DFT results

HSE06 gives a (101)-oriented OSc2 surface in I4_1/amd (11.9 Å slab) (remark: doubtful: it includes the strain energy of another functional's geometry) a surface energy of 1.7 J/m². r²SCAN predicts that a cadmium substitutional on silicon (Cd_Si) in wurtz-stannite Cu2S4SiZn (1 in every 4 substituted) has a substitution energy of 1.7 eV. r²SCAN gives a (11-20)-oriented SSe2TeZn4 surface in R3m (4.0 Å slab) an electron affinity of 3.0 eV. PET-MAD-S 1.6 (machine-learned potential) gives Pd2Au8Ag in C2/m a volume of 17 Å³ per atom. r2SCAN+SOC gives a neutral Mo vacancy (site 1 of 2) in WMo2AlN4 in P3m1 (32-atom cell, from the pure elements) (remark: doubtful: it includes the strain energy of another functional's geometry) a formation energy of 1.0 eV. r²SCAN predicts that a neutral silver-site vacancy (V_Ag) (site 2 of 3) in Ag3Cu in P4/nmm (in the copper-rich limit, using a cell of 32 atoms) has a formation energy of 0.8 eV. r²SCAN predicts that a (10-11) slab of SrZn2 (thickness ~14 Å, Eu replacing the outermost Sr atoms) has a magnetic moment of 1.0 μB per atom. r2SCAN+D3(BJ) predicts that a neutral O vacancy (site 4 of 4) in NaMoO2 in P-1 (32-atom cell, from the pure elements) has a formation energy of 5.7 eV. HSE06 gives Ba4S12SnTe3 in Pm (remark: doubtful: it includes the strain energy of another functional's geometry) an energy of mixing from BaTeS3 and BaSnS3 in the Pnma structure of 42.81 meV/atom. HSE06+D3(BJ) predicts that a two-dimensional structure of MoNbS3Se in Pm (1 monolayer) has a density of states within about 0.2 eV of the Fermi level of 0.331 states/eV per atom. r²SCAN gives Fe substituting for Ni (11-fold site) in Ni2Ge in P63/mmc (1 in 24) a density of states within about 0.4 eV of the Fermi level of 0.554 states/eV per atom, a spin polarisation near the Fermi level of -1.87 %, a net spin moment of the cell of 2.329 μB and a largest spin moment on one atom of 2.153 μB. r2SCAN+SOC gives Lu substituting for Ti in TiCoSi in P31m (1 in 9) a substitution energy of 0.8 eV. GGA-PBEsol predicts that a (10-10) slab of AsPdRh (film thickness ~11 Å, plane indexed on the ordered lattice, Pt replacing the outermost Pd atoms) has a density of states within about 0.2 eV of the Fermi level of 0.411 states/eV per atom. GGA-PBEsol gives the (110) surface of KVCl6 in F-43m (17.0 Å film) an ionization energy of 7.2 eV. HLE17 predicts that a (010)-oriented BaBrHO surface in Pnma (6.5 Å slab) has an electron affinity of 1.7 eV. Measurements on Cd0.75Hg0.25Te (alloy, F-43m) find an optical gap of 1.03 eV (film, electrodeposited, annealed at 300 C, optical absorption). GW (G0W0 from r2SCAN) predicts that Zn substituting for Cd (site 2 of 2) in Cd3HgTe4 in Pmm2 (1 in 12) has a theoretical widest gap near the Fermi level of 0.937 eV and a theoretical gap between filled and empty levels of 0.937 eV. HSE06 gives a (010)-oriented As2Nb3P2Ta surface in Cm (5.1 Å slab) (remark: doubtful) a work function of 4.5 eV. In the lab, La2O7Si2 (type G (pseudo-orthorhombic, P21/n), P21/c) shows a density of 4.61 g/cm³ (powder, 293 K, pycnometer). HSE06 predicts that La2O7Si2 in C2/m has a lattice constant a of 7.240 Å, a lattice constant b of 9.495 Å, a lattice constant c of 4.787 Å, a density of 4.585 g/cm³, a mean distance to the nearest neighbour of 1.770 Å and a β of the conventional cell of 101.0 °. WC predicts that neutral platinum on the indium site (Pt_In) (4-fold site) in In2PtSc in C2/m (supercell of 32 atoms) has a density of states within about 0.4 eV of the Fermi level of 0.546 states/eV per atom. r²SCAN gives a gold substitutional on ruthenium (Au_Ru) in RuSn2 in I4/mcm (1 in every 8 substituted) a substitution energy of 0.0 eV. rev-vdW-DF2 predicts that neutral interstitial selenium (Se_i) in CSe5Y6 in C2/m (supercell of 36 atoms) has a density of states within about 0.4 eV of the Fermi level of 0.353 states/eV per atom. SevenNet-l3i5 (machine-learned potential) predicts that neutral interstitial barium (Ba_i) in AgBa8Rh3 in R-3m (vs. pure elements, 24 atoms/cell) (remark: doubtful: it relaxed to a cell whose proportions differ from the given one's by over 8%) has a formation energy of 0.7 eV. GGA-PBEsol predicts that Ge2O7Sb2 in C2/m has a volume of 13 Å³ per atom. GFN1-xTB (tight binding) gives Al2AsGa2P3 in Cmm2 a shear modulus (Hill average) of 34.36 GPa, a Young's modulus (Hill average) of 86.72 GPa, a Poisson's ratio (Hill average) of 0.262, a Vickers hardness (empirical estimate) of 5.189 GPa, a longitudinal speed of sound in a polycrystal of 5.591 km/s and a transverse speed of sound in a polycrystal of 3.176 km/s.